{"formula": "BiSb3Se8", "sg": "P1", "xc": "r²SCANh", "remark": "doubtful: it includes the strain energy of another functional's geometry", "excess enthalpy over a mechanical mixture of C2/m SbSe2 and C2/m BiSe2 [meV per atom]": 1.229}